rock-salt HoAs, mobile electrons / r2SCAN + SOC (remark: The undoped crystal's own electrons and holes change the coefficient by 10 μV/K or more up to 10²⁰ per cm³ at 300 K, up to 10²¹ at 600 K and up to 10²¹ at 900 K, and the second set's often at heavier doping and lower temperature too. Those values hang on the overlap, and on giving electrons and holes the same relaxation time. r2SCAN can close a real gap. In the DFT code and without spin-orbit coupling, HSE06 gives these bands no gap) / 900 K Seebeck coefficient when doped to 1e+18 carriers per cubic centimeter: -19 μV/K / 900 K Seebeck coefficient when doped to 1e+19 carriers per cubic centimeter: -19 μV/K / 900 K Seebeck coefficient when doped to 1e+20 carriers per cubic centimeter: -22 μV/K / 900 K Seebeck coefficient when doped to 1e+21 carriers per cubic centimeter: -35 μV/K
Mg2MnAl3S8 (R-3m), at 300 K / r2SCAN meta-GGA / phonon frequency below which 50% of the heat is carried: 64 cm^-1 / phonon frequency below which 90% of the heat is carried: 200 cm^-1
SrRuO3 (P21/m), at 300 K / r2SCAN meta-GGA / phonon frequency below which 50% of the heat is carried: 76 cm^-1 / phonon frequency below which 90% of the heat is carried: 211 cm^-1
thortveitite-type Mn2V2O7 / r2SCAN+U / percent change in lattice parameter a per 1% change in volume: 0.65 / percent change in lattice parameter b per 1% change in volume: 0.33 / percentage change in lattice constant c for a volume change of 1%: 0.12